formula; symmetry; case; theory; DOS within ~0.2 eV of EF [states/eV per atom]; average Fermi velocity [10⁵ m/s]; ΔE vs. the undeformed cell [meV/atom]; stress along the uniaxial loading direction (positive for tension) [GPa]
rock-salt ZrN; Fm-3m; +3% uniaxial strain along [111]; DFT (LDA); 0.315; 10.24; 10.90; 10.29